Calculated properties

[PBE] PtPdGe2 (Pmc21): average DOS within approximately ±0.4 eV of the Fermi level = 0.291 states/eV per atom